formula & space group & system & method & remark & result \\
\hline
D019 WCo$_{3}$ & - & -3% uniaxial strain along [0001] & GGA-PBEsol & without LO-TO splitting & top zone-centre optical mode 346 1/cm \\
Ga$_{3}$P$_{2}$As & P3m1, no. 156 & - & GW (G0W0 from PBE) & - & calculated band gap 1.77 eV \\
RuNO$_{2}$F$_{6}$ & Cmmm, no. 65 & at 3 GPa & rVV10 & doubtful: it relaxed to a cell whose proportions differ from the given one's by over 8% & mean atomic volume 11.8 Å3/atom \\
VAu & P4/nmm & - & PBEsol+DMFT & - & max. long-lived d moment (PM state) 0.775 μB; maximum equal-time d-shell moment 2.073 μB; QP mass enhancement 1.772 \\
Pr2Co3CuB4 & C222, orthorhombic & - & PET-OMat-S (machine-learned potential) & - & E$_{f}$ -0.34 eV/atom \\
GaAl$_{4}$As$_{5}$ & Cm, no. 8 & - & GFN1-xTB (tight binding) & - & mean atomic volume 22.1 Å3/atom \\
AuCdI$_{3}$ & C2/m, no. 12 & - & N12-SX & - & calculated direct band gap 1.853 eV \\
Mg$_{4}$Se$_{3}$Te & Cm, no. 8 & -0.5% uniaxial strain along [010] & DFT-LDA & - & strain-induced change in total energy 0.087 meV atom⁻¹; uniaxial stress (tension positive) -0.201 GPa \\
Hg$_{4}$Se$_{3}$Te & P3m1, no. 156 & on the lattice of Cd4Se3Te & revPBE0 & doubtful: the run may have ended in a false, metastable or unconverged electronic or spin state & calculated direct band gap 0.586 eV \\
Ba$_{2}$Sn$_{3}$PbO$_{6}$ & P1, no. 1 & - & r2SCAN meta-GGA & - & mean clamped-ion dielectric constant 5.263; n$_{avg}$ (long-wavelength limit, mean over directions) 2.294 \\
CdTiN$_{2}$ & R-3m, no. 166 & - & WC & - & calculated direct band gap 1.103 eV \\
MgPtZn & Pm & - & HSE06 hybrid DFT & - & E$_{f}$ -0.63 eV/atom \\